First-principles data

crystal  case  functional  remark  result
SiGe (F-43m) with 6.25% of the Ge atoms replaced by V (1.5×10²¹ cm⁻³)  atomically ordered alloy, neutral dopants on a regular lattice, r2SCAN cell of the dopant-free crystal, SOC off  LAK on r²SCAN geometries  not checked against measurements  energy of the conduction valley at L relative to the band edge (undoped host) 0.450 eV
tellurium-doped GaSb (F-43m) with a dopant concentration of 2.7×10²⁰ atoms/cm³ (1.56% of the antimony replaced)  periodic dopant array, charge state q = 0, cell fixed to the undoped r2SCAN+rVV10 lattice, no SOC  TASK on r²SCAN geometries  not checked against measurements  energy of the conduction valley at L relative to the band edge (undoped host) 0.217 eV; change on doping in the energy of the conduction valley at L relative to the band edge 0.025 eV; energy of the conduction valley at 0.81 of the way from Γ to X relative to the band edge (undoped host) 0.670 eV; change on doping in the energy of the conduction valley at 0.81 of the way from Γ to X relative to the band edge 0.019 eV
tellurium-doped GaP (F-43m) with a dopant concentration of 3.9×10²⁰ atoms/cm³ (1.56% of the phosphorus replaced)  periodic neutral impurities, r2SCAN lattice of the undoped host, spin-orbit coupling neglected  TASK on r²SCAN geometries  not checked against measurements  energy of the conduction valley at L relative to the band edge (undoped host) 0.232 eV; change on doping in the energy of the conduction valley at L relative to the band edge 0.021 eV; energy of the conduction valley at Γ relative to the band edge (undoped host) 0.797 eV